Simulation summary

L10 PtNi (P4/mmm), (101) surface, 17.4-Å-thick slab | DFT-PBE | DOS near E_F (about ±0.2 eV): 1.513 states/eV per atom | near-E_F spin polarization: -58.37 % | largest local magnetic moment (spin contribution): 0.846 Bohr magnetons
W, thin (110)-oriented layer, around 11 angstroms thick, outermost tungsten swapped out for niobium | DFT (LDA) | DOS near E_F (about ±0.2 eV): 0.689 states/eV per atom